Computed values

At the Stillinger-Weber (force field) level, CdZn3Se4 (R3m) shows a volume per atom of 23.9 Å3/atom.